DFT results

Rb₂MoCl₆ (No. 166); r²SCAN+U+rVV10; calculated direct gap E_g^dir 1.38 eV
silver tetrafluoroaurate (AgAuF₄) (No. 70); DFT (r2SCAN); energy above hull (E_hull) 41 meV per atom; cohesive energy E_c 2.88 eV atom⁻¹; crystal density 7.01 g/cm³; energy of formation including the spin-orbit interaction -1.266 eV atom⁻¹
K3GeO3(NH2) (P-1); DFT (r2SCAN); shear modulus 16.9 GPa; Young's modulus (Y) 43.6 GPa; Poisson ratio (ν) 0.29; crystal density 2.86 g/cm³; K 33.0 GPa; universal anisotropy factor A_U 0.77
Ba₅(O₂)(PO₄)₃ (No. 176); r²SCAN shifted to the HSE06 gap; long-wavelength limit of the optical refractive index n_∞ 1.68; high-frequency dielectric constant ε_∞ 2.81; real part of the complex refractive index at 589 nm 1.69; long-wavelength Δn 0.040; birefringence at a wavelength of 589 nm 0.050; optical absorption edge at 1 μm⁻¹ (direct transitions only) 2.97 eV